At the r2SCAN+rVV10 shifted to the HSE06 gap level, CsRbSiTe2Se in C2/m shows a calculated onset energy in excess of the band gap Eg of 0.40 eV, a direct absorption onset at α = 10 μm⁻¹ of 3.37 eV, a direct-transition absorption coefficient α(589 nm) of 0.00 per μm and a η_max of an ideal 0.5 μm thick solar cell (direct transitions only) of 6.5 %.